At the hybrid DFT (HSE06) level, Al on Hf's site in HfO2 [Pca21] (charge 0, spin 1/2, about C1 symmetry, nucleus: Hf with 7 O at 2.04 to 2.27 Å, 3.69 Å from the atom with the most spin) (remark: a lower, rearranged state exists; the electron may be partly the host's own; the isotropic part lacks core polarization) shows a hafnium-177 hyperfine interaction tensor eigenvalue closest to zero of -3.71 MHz, an intermediate-magnitude principal value of the ¹⁷⁷Hf hyperfine tensor of -4.00 MHz and a principal component of A(¹⁷⁷Hf) with the largest absolute value of -4.07 MHz.

At the hybrid DFT (HSE06) level, an oxygen vacancy (V_O) in HfZrO₄ [Pc] (polar orthorhombic phase, Hf and Zr in alternate (001) planes, charge +1, spin 1/2, on the O site with 1 Hf and 2 Zr at a mean 2.11 Å, about C1 symmetry, nucleus: Hf with 7 O at 2.04 to 2.27 Å, 6.48 Å from the atom with the most spin) (remark: the isotropic part lacks core polarization) shows a hafnium-177 hyperfine interaction tensor eigenvalue closest to zero of 14.4 MHz, an intermediate-magnitude principal value of the ¹⁷⁷Hf hyperfine tensor of 14.8 MHz and a principal component of A(¹⁷⁷Hf) with the largest absolute value of 16.0 MHz.

According to hybrid DFT (HSE06), a silicon vacancy (V_Si) in hafnon (HfSiO₄) (charge -3, spin 1/2, about Cs symmetry, nucleus: Hf with 8 O at 1.97 to 2.42 Å, 2.13 Å from the atom with the most spin) (remark: this charge is never the stable one; the isotropic part lacks core polarization) has a hafnium-177 hyperfine interaction tensor eigenvalue closest to zero of -0.34 MHz, an intermediate-magnitude principal value of the ¹⁷⁷Hf hyperfine tensor of -1.16 MHz and a principal component of A(¹⁷⁷Hf) with the largest absolute value of 3.67 MHz.